DFT results

Compound, Case, Functional, Remark, Result
amorphous SiO2 with 4.1 OH/nm², "reaction O-H* + SiMe2(NMe2)2 → O-SiMe2(NMe2)* + HNMe2 (first ligand exchange), cell cross-section 1.45 nm² parallel to the surface", HSE06-D3(BJ)//r2SCAN+rVV10, not checked against measurements; one patch of a glass that a learned potential made; other bonds change too, "reaction energy after desorption of the gaseous product, relative to the separated reactants -0.95 eV; pre-desorption reaction energy, from separated reactants to adsorbed products -1.74 eV; energy of desorption of the gaseous product 0.80 eV"
bare Co(0001) slab, "reaction Ru(EtCp)(NC4H4) → C11H12NRu* + H* (by C-H scission; Ru(EtCp)(NC4H4) = (ethylcyclopentadienyl)(pyrrolyl)ruthenium), cell footprint 0.84 nm²", r2SCAN+rVV10, not checked against measurements, energy of the adsorbed products relative to the separated reactants -2.18 eV
a-Si3N4 with 4.3 NH2/nm² and 4.3 NH/nm², "reaction C6H4N3* + H* → benzotriazole at a full inhibitor layer of benzotriazole (bound by benzotriazole + NH2* → C6H4N3* + NH3; 3.4 per nm²), cell footprint 1.16 nm²", optB88-vdW//r2SCAN+rVV10, r2SCAN+rVV10 missed its lab check on layers' densities and losses; its edge-sharing tetrahedra may be unusually reactive; one patch of a glass that a learned potential made; the slab has a lower form, "reaction energy to the adsorbed products 3.20 eV; energy change of reaction, with the gaseous product released from the surface 3.74 eV; energy required to desorb the gaseous product 0.54 eV"
the reaction AlI* + H* → Al* + HI* on Al-terminated θ-CuAl2(001), -, rev-vdW-DF2, this method puts whole depositions too far uphill, energy of reaction with all species adsorbed separately 1.25 eV
the reaction SiH3SiHSiH3* → SiH3SiH* + SiH3* on Co/Si-terminated CoSi2(110), -, r2SCAN+rVV10//rev-vdW-DF2, not checked against measurements; an adsorbate has partly split, energy of reaction with all species adsorbed separately -0.41 eV
N2H4* + Br* → NH2NH* + HBr* on Mo(321), -, rev-vdW-DF2, not checked against measurements, energy of reaction with all species adsorbed separately 1.59 eV
2×1-reconstructed Si(100) with both atoms of each dimer terminated by one Cl apiece, "reaction Mo(CO)6 → Mo(CO)5* + CO, cell footprint 1.18 nm²", HSE06-D3(BJ)//r2SCAN+rVV10 with a ωB97M-V cluster correction, not checked against measurements, energy of the adsorbed products relative to the separated reactants 0.58 eV; overall energy change of reaction from isolated reactants to isolated products 0.73 eV; energy required to desorb the gaseous product 0.15 eV
the reaction Si3H8* → SiH3SiH2* + SiH3* on Si-terminated MnP-type RhSi(011) (axes b < a < c), -, optB88-vdW//rev-vdW-DF2, not checked against measurements; an adsorbate has partly split, energy of reaction with all species adsorbed separately -1.73 eV
the reaction CHCHCHCCCHO* + O* → CCHCHCCCHO* + OH* on Rh(211), -, RPBE//rev-vdW-DF2, not checked against measurements, energy of reaction with all species adsorbed separately -0.53 eV
bare Ru(0001) slab, "reaction Ru(EtCp)2 → C14H17Ru* + H* (by C-H scission; Ru(EtCp)2 = bis(ethylcyclopentadienyl)ruthenium) at a full inhibitor layer of chlorotrimethylsilane (bound by SiMe3Cl → SiC3H8Cl* + ½ H2; 1.9 per nm²), less one molecule per cell,, cell footprint 1.57 nm²", optB88-vdW//r2SCAN+rVV10, "not checked against measurements; the inhibitors move aside, over an unknown barrier; the reference layer relaxed to a lower form", energy of the adsorbed products relative to the separated reactants -1.21 eV
reaction N2* → 2 N* on Si-terminated hexagonal MoSi2(10-11), -, r2SCAN+rVV10//rev-vdW-DF2, not checked against measurements; the surface itself rearranges, energy of reaction with all species adsorbed separately -0.80 eV
reaction TiCl* → Ti* + Cl* on Si-terminated C54-TiSi2(111) precovered with 8.8 Si per nm², 1.36 nm² of surface per periodic cell, RPBE//rev-vdW-DF2, this method puts whole depositions too far uphill, energy of reaction with all species adsorbed separately 0.84 eV
amorphous Al2O3 with 7.2 OH/nm², "reaction O-H* + Si3H8 → O-SiH(SiH3)2* + H2, cell footprint 1.11 nm²", ωB97M-V//r2SCAN+rVV10, not checked against measurements; one patch of a glass that a learned potential made; other bonds change too; the slab has a lower form, energy of the adsorbed products relative to the separated reactants -0.84 eV; overall energy change of reaction from isolated reactants to isolated products -0.70 eV; energy required to desorb the gaseous product 0.14 eV
bare Cu(111) slab, "reaction RuCp2 → Ru(C5H5)* + C5H5* (RuCp2 = bis(cyclopentadienyl)ruthenium), cell footprint 0.88 nm²", optB88-vdW//r2SCAN+rVV10, not checked against measurements, energy of the adsorbed products relative to the separated reactants -0.24 eV
bare W(110), "reaction [C5H7O2]* + Mo(cht)(CO)3 → [C5H7O2]Mo(cht)(CO)2* + CO (Mo(cht)(CO)3 = tricarbonyl(cycloheptatriene)molybdenum) at a full inhibitor layer of acetylacetone (enol) (bound by Hacac → C5H7O2* + ½ H2; 2.7 per nm²), 1.48 nm² cell", optB88-vdW//r2SCAN+rVV10, not checked against measurements, overall energy change of reaction from isolated reactants to isolated products 1.97 eV
reaction AlH(Cp)* → AlH* + (Cp)* on Al/Co-terminated CoAl(110), -, r2SCAN+rVV10//rev-vdW-DF2, this method puts whole depositions too far uphill; the slab's lower magnetic state isn't used, energy of reaction with all species adsorbed separately 0.37 eV